Calculated properties

DFT (r2SCAN) gives Ge₃SnC₄ (Pm) a theoretical density of 5.616 g/cm³, an avg. NN distance r_NN of 1.822 angstrom, a lattice parameter a of 4.765 angstrom, a cell length b of 2.924 angstrom, a c lattice constant of 8.187 angstrom and a conventional unit-cell parameter β of 94.32 degrees.

DFT (PBEsol) gives RuRhCo₆ (Pmm2) a theoretical density of 10.29 g/cm³, an avg. NN distance r_NN of 2.447 angstrom, a lattice parameter a of 2.550 angstrom, a cell length b of 7.990 angstrom, a c lattice constant of 4.415 angstrom and an average Rh-site bond length (12 nearest neighbors) of 2.548 angstrom.